First-principles data

An In atom (with a share of the trapped electrons; neighbours O at 2.18, 2.28 and 2.42 Å; nearest metal Ga at 3.05 Å; 3.42 Å from the defect) at interstitial H (charge -1; as a hydroxyl; nearest metals Zn at 2.4 Å, Zn at 2.5 Å, Zn at 2.6 Å, In at 3.3 Å and Ga at 3.4 Å) in amorphous InGaZnO4 of low density (5.53 g/cm³) was studied in r²SCAN (remark: a learned potential made the glass; it may ionize in a larger cell; metals trap two of the electrons, and in HSE06 such forms are almost never as stable as charge +1; includes a lasting rearrangement of the glass), where its change in s-orbital occupation in the atomic sphere relative to the same atom in the defect-free structure equals 0.34.